Task: estimate the r²SCAN result for ordered Ca2ZnSb0.5As0.5Bi (Cm).
Answer: average distance from the Ca site to its first coordination shell 3.385 angstrom